DFT results

| formula | system | functional | remark | initial-state component of the Hf 4f7/2 binding energy shift with respect to the substrate line [eV] |
|---|---|---|---|---|
| fluorinated monoclinic HfO2(-111), with 18.3 F per nm² | surface Hf atom (bonded to 4 F and O, and to N of the adsorbate; 0.1 Å above the adsorbate-free surface's top heavy atom) beside intact adsorbed Hf(NEtMe)4, coverage 0.76 per nm² | r²SCAN ΔSCF on r²SCAN+rVV10 geometries | its lab check passed, but had no case like this; the surface is metastable, as it has a lower form; a bond of the surface opens; less sure for a transition metal in a compound | 0.04 |